Simulation summary

## molybdenite (MoS2) (P6_3/mmc)
r2SCAN+rVV10 with the gap of HSE06, with independent particles results
extinction coefficient k of the film at 365 nm: 2.40
Re(ñ) of the film at 365 nm: 3.77

## monoclinic As2Se3 (P21/c)
r2SCAN+rVV10 with the gap of HSE06, with independent particles results
extinction coefficient k of the film at 365 nm: 1.31
Re(ñ) of the film at 365 nm: 3.99

## hexagonal ReB2
r2SCAN, with independent particles results
extinction coefficient k of the film at 365 nm: 1.82
Re(ñ) of the film at 365 nm: 3.07

## tetragonal NbMoGeSi3 (P4mm)
r2SCAN, with independent particles results
extinction coefficient k of the film at 365 nm: 2.69
Re(ñ) of the film at 365 nm: 4.12

## tetragonal Ti-W-Cu compound TiW3Cu (P4/nmm)
r2SCAN, with independent particles results
extinction coefficient k of the film at 365 nm: 2.95
Re(ñ) of the film at 365 nm: 3.01

## monoclinic SrCaMgAl3Si3P (Pm)
r2SCAN with the gap of HSE06, with independent particles results
extinction coefficient k of the film at 365 nm: 2.53
Re(ñ) of the film at 365 nm: 3.88

## rhombohedral Li4In7AlGe4Sb4 (R3m)
r2SCAN+rVV10 with the gap of HSE06, with independent particles results
extinction coefficient k of the film at 365 nm: 2.60
Re(ñ) of the film at 365 nm: 4.05

## trigonal SrMgZnSb2 (strontium magnesium zinc antimonide) (P3m1)
r2SCAN with the gap of HSE06, with independent particles results
extinction coefficient k of the film at 365 nm: 2.32
Re(ñ) of the film at 365 nm: 4.09

## Li6Cd5SnSb4 (I-4)
r2SCAN+rVV10 with the gap of HSE06, with independent particles results
extinction coefficient k of the film at 365 nm: 2.46
Re(ñ) of the film at 365 nm: 3.96

## cubic NaBa3Pd3Si20 (sodium barium palladium silicide) (Pm-3n)
r2SCAN, with independent particles results
extinction coefficient k of the film at 365 nm: 2.48
Re(ñ) of the film at 365 nm: 3.15

## cubic HfIr3H (hafnium iridium hydride) (Pm-3m)
r2SCAN, with independent particles results
extinction coefficient k of the film at 365 nm: 3.22
Re(ñ) of the film at 365 nm: 4.33

## ScHf2Pt3SnGeBi (Imm2)
r2SCAN with the gap of HSE06, with independent particles results
extinction coefficient k of the film at 365 nm: 2.81
Re(ñ) of the film at 365 nm: 3.68

## tetragonal Ta3V2Ir5Ge5 (tantalum vanadium iridium germanide) (I-4m2)
r2SCAN with the gap of HSE06, with independent particles results
extinction coefficient k of the film at 365 nm: 2.36
Re(ñ) of the film at 365 nm: 3.93

## delafossite CuFeO2 (R-3m)
r2SCAN+U with the gap of HSE06, with independent particles results
extinction coefficient k of the film at 365 nm: 0.90
Re(ñ) of the film at 365 nm: 2.73

## tetragonal Y-Ta-Pt-Sn compound YTaPt2Sn2 (I-42d)
r2SCAN with the gap of HSE06, with independent particles results
extinction coefficient k of the film at 365 nm: 2.78
Re(ñ) of the film at 365 nm: 3.19

## Sr8Zr2Ta19Fe19Co2Sb21S8 (P3m1)
r2SCAN with the gap of HSE06, with independent particles results
extinction coefficient k of the film at 365 nm: 2.82
Re(ñ) of the film at 365 nm: 3.32